First-principles data

r2SCAN+U run on CoSb(PO4)2 [#2] finished: mean electron mass = 1.80 m_e
r2SCAN run on CsNa2Ca2F7 [#139] finished: mean electron mass = 0.53 m_e
r2SCAN+U run on LaVO3 [#74] finished: mean electron mass = 3.30 m_e
r2SCAN run on CsRb2LaF6 [C2/m] finished: mean electron mass = 0.57 m_e
r2SCAN+U run on Cs2SrCoF6 [Fm-3m] finished: mean electron mass = 42.00 m_e
r2SCAN run on Cs3Mg2CdF9 [#164] finished: mean electron mass = 0.68 m_e
r2SCAN run on Eu2IrH5 [#107] finished: mean electron mass = 1.00 m_e
r2SCAN+rVV10 run on Ba2Mg2Sb3 [#12] finished: mean electron mass = 0.52 m_e
r2SCAN run on Ca2InRuO6 [#12] finished: mean electron mass = 1.60 m_e
r2SCAN+rVV10 run on C9H11ClN2O [#2] finished: mean electron mass = 11.00 m_e
r2SCAN+rVV10 run on C11H10O2 [#4] finished: mean electron mass = 2.60 m_e
r2SCAN run on BiGeSbO6 [#149] finished: mean electron mass = 0.45 m_e
r2SCAN run on CdZn(SCN)4 [#82] finished: mean electron mass = 3.10 m_e
r2SCAN run on Sr2H3F [#26] finished: mean electron mass = 1.20 m_e
r2SCAN run on Fr2KGa9 [I-4m2] finished: mean electron mass = 0.19 m_e
r2SCAN run on BaZnSiO4 [Cm] finished: mean electron mass = 0.45 m_e
r2SCAN+rVV10 run on Cs2CuHgBr6 [#139] finished: mean electron mass = 2.60 m_e
r2SCAN+rVV10 run on Gd2NBr3 [P-1] finished: mean electron mass = 8.10 m_e
r2SCAN run on CaCu3Ga2Sb2O12 [#201] finished: mean electron mass = 9.80 m_e
r2SCAN run on CsNaSnF6 [#60] finished: mean electron mass = 0.68 m_e
r2SCAN+U run on Mn7CrO16 [#10] finished: mean electron mass = 8.20 m_e
r2SCAN run on K2PbHgF6 [#99] finished: mean electron mass = 0.76 m_e
r2SCAN+U run on BiZnFeO5 [#14] finished: mean electron mass = 0.38 m_e
r2SCAN+U run on Mo2O3 [#167] finished: mean electron mass = 2.10 m_e